DFT results

a 2-atom Rh cluster on α-cristobalite SiO2(101) with 4.9 Cl per nm², lowest form found, unreacted with the surface by HSE06+D3(BJ)//r2SCAN+rVV10 (remark: the same calculation in r2SCAN+rVV10 missed its lab check; rests on an intact structure that is metastable against reacting with the surface; the flat form may be barely stable, or a saddle) → energy gain per atom on clustering of isolated adatoms (positive if clustering is favourable) 0.32 eV, ΔE for detaching one adatom to infinite separation on the surface 0.64 eV, mean adsorption energy per atom relative to free atoms (positive = exothermic) 1.55 eV
reaction Rh(cod)(Cp)* → Rh(cod)* + (Cp)* on Rh(111) precovered with 5.1 O per nm², 1.57 nm² cell, cod: 1,5-cyclooctadiene by rev-vdW-DF2 (remark: this method missed its lab check on clean surfaces' barriers; the clean surface's value is doubtful; the saddle is mainly another motion than the bond's breaking) → transition-state energy relative to that on the clean surface, both referenced to the gas phase 0.11 eV